Computed values

amorphous InGaZnO4 of low density (5.24 g/cm³), O atom (bonded to 1 In, 1 Ga and 1 Zn; 3.19 Å from the defect) at an O vacancy (charge +2; the missing O was bonded to 1 In and 2 Ga; nearest metals Ga at 1.9 Å, Ga at 2.2 Å, In at 2.7 Å, Ga at 3.2 Å and Zn at 3.5 Å) by HSE06 on r²SCAN geometries (remark: such values missed their lab check; a learned potential made the glass) → C_Q (e²qQ/h) of ¹⁷O 4.08 MHz